DFT results

CCsN3 (P-1) / HSE / volume: 23 Å³ per atom
Cu3Ge5P6 (I-43m) / HSE / calculated band gap: 1.1 eV
CrHfO6Sb (P4_2nm) / Boltzmann equation in r²SCAN+U (remark: without scattering by spins) / ratio of the best direction's lattice thermal conductivity to the worst's at 300 K by the Boltzmann equation in r2SCAN+U: 1.08 / lattice thermal conductivity in r2SCAN+U at 300 K in the worst direction: 17.3 W/(m K) / mean lattice thermal conductivity at 300 K by the Boltzmann equation in r2SCAN+U: 17.77 W/(m K)
HoCrO3 (Pnma), (100) surface / r²SCAN+U / surface energy: 1.8 J/m²
CuHfInSe3 (Cmcm) / r²SCAN+rVV10 / density: 7.26 g/cm³ / energy above competing phases: 63 meV/atom / cohesive energy: 4.52 eV/atom
AgO (P4_2/m), (100) surface / r²SCAN / surface energy: 0.8 J/m²
Al2Mo3RuTc4 (P4/mmm) / GGA-PBEsol / shear modulus: 122 GPa / Young's modulus: 316 GPa
BiLaLiSn (P4/nmm) / r²SCAN+rVV10 / magnetic moment: 0.0 μB per atom
LiMgGa (Pnma) / r²SCAN / volume: 17 Å³ per atom
Bi2Ir2O7 (Imma) / r²SCAN / formation energy: -1.1 eV per atom
P2S3Tb5 (Immm) / r²SCAN / contrast of the reflectance between polarisations at 555 nm: 5 points
Co3RuSi4 (R3) / r²SCAN / density: 7.16 g/cm³ / cohesive energy: 5.39 eV/atom / states at Fermi level: 0.164 per eV per atom
Ba4CsO16Sb3Sn2 (P4/mmm), temperature: 300 / Boltzmann equation in PET-MAD, on a structure that the potential relaxed and DFT didn't / share of the lattice thermal conductivity that is tunnelling between modes at 300 K by the Boltzmann equation in a learned potential: 14.27 % / share of the heat-carrying phonons' scattering that is by four-phonon collisions at 300 K by the Boltzmann equation in a learned potential: 9.1 % / free path beyond which half of the heat is carried at 300 K by the Boltzmann equation in a learned potential: 5.8 nm / lattice thermal conductivity along a at 300 K by the Boltzmann equation in a learned potential: 4.33 W/(m K) / lattice thermal conductivity along b at 300 K by the Boltzmann equation in a learned potential: 4.33 W/(m K) / lattice thermal conductivity along c at 300 K by the Boltzmann equation in a learned potential: 0.55 W/(m K)
LiSSi (P-3m1) / r²SCAN / density: 1.99 g/cm³ / energy above competing phases: 101 meV/atom / cohesive energy: 3.97 eV/atom
NTa3 (R-3c), (11-26) surface / r²SCAN / work function: 3.9 eV
Sc5GeSe5 (C2/m) / phonons alone in r²SCAN, at 300 K / mean free path of electrons at 300 K in r2SCAN, with any correction for spin-orbit coupling: 12.2 nm / phonon-limited resistivity at 300 K in r2SCAN, with any correction for spin-orbit coupling: 28.40 μΩ cm
Bi8Cd4Li7Mg4Na (I-4m2) / r²SCAN+rVV10 / shear modulus: 22 GPa / Young's modulus: 55 GPa
CdMg23Sr6 (Fm-3m) / r²SCAN / bulk modulus: 30 GPa
Sc4NbN5 (I4/m) / r²SCAN / formation energy: -2.0 eV per atom
BaF6Ni2 (Pnma) / HSE / highest vibration at Γ, without the longitudinal shift, in HSE06: 518 cm⁻¹ / strength of the strongest infrared line in HSE06: 312 km/mol per formula unit / strength per volume of all the infrared lines in HSE06: 15.61 km/mol per Å³ / share of the strongest infrared line in the strength of all, in HSE06: 16 %
AgCuZn2Au2Si2Te8 (P2) / derived from AMSET without the carriers' screening of phonons (r²SCAN's bands fitted to HSE06's, with spin-orbit coupling), and from the phonons' Boltzmann equation (r²SCAN) / peak figure of merit with holes at 600 K for the lattice scaled from 300 K: 1.89
ORb5 (P4/mbm) / GGA-PBEsol / phonon-limited resistivity at 300 K: 18 μΩ cm
NaAg3Sn4Ge3Si3As12 (R3), temperature: 300 / Boltzmann equation in PET-MAD, on a structure that the potential relaxed and DFT didn't / share of the lattice thermal conductivity that is tunnelling between modes at 300 K by the Boltzmann equation in a learned potential: 18.88 % / share of the heat-carrying phonons' scattering that is by four-phonon collisions at 300 K by the Boltzmann equation in a learned potential: 11.8 % / free path beyond which half of the heat is carried at 300 K by the Boltzmann equation in a learned potential: 28.0 nm / lattice thermal conductivity along a at 300 K by the Boltzmann equation in a learned potential: 0.96 W/(m K) / lattice thermal conductivity along b at 300 K by the Boltzmann equation in a learned potential: 0.96 W/(m K) / lattice thermal conductivity along c at 300 K by the Boltzmann equation in a learned potential: 0.78 W/(m K)
MnTiO4 (Cmmm) / r²SCAN / bulk modulus: 244 GPa
O9V4 (C2/c) / r²SCAN+U / density: 4.42 g/cm³ / energy above competing phases: 35 meV/atom; vs expt.: O9V4 (orthorhombic, Pnma): density 3.77 g/cm³ (X-ray density)
B6Ba2MgO12 (R-3) / HSE / static dielectric constant: 8
Bi2Ca7Ge2 (R-3m) / r²SCAN / shear modulus: 21 GPa / Young's modulus: 53 GPa
La8NiTc (I-4m2) / r²SCAN / density: 6.21 g/cm³ / energy above competing phases: -3 meV/atom / cohesive energy: 4.34 eV/atom / states at Fermi level: 1.20 per eV per atom
CsGe (P-43n), temperature: 300 / Boltzmann equation in r²SCAN / mean lattice thermal conductivity in r2SCAN at 300 K: 0.32 W/(m K) / lattice thermal conductivity in its worst direction at 300 K by the Boltzmann equation in r2SCAN: 0.32 W/(m K) / ratio of the best direction's lattice thermal conductivity to the worst's at 300 K by the Boltzmann equation in r2SCAN: 1.00 / mean width of the phonons, as a share of their frequency, at 300 K by the Boltzmann equation in r2SCAN: 5.32 % / share of the lattice thermal conductivity that is tunnelling between modes at 300 K by the Boltzmann equation in r2SCAN: 43.41 %
Mg7N6Si (Ibam) / r²SCAN / density: 2.96 g/cm³ / energy above competing phases: 83 meV/atom / cohesive energy: 4.21 eV/atom
LiS4Y3 (Pm-3m) / r²SCAN, from the optical spectrum / plasma energy of the free electrons: 4.99 eV
WMoO6 (P-1) / r²SCAN+U with the gap of HSE06, with independent particles / film's extinction coefficient k at 248 nm: 1.61 / film's refractive index n at 248 nm: 2.87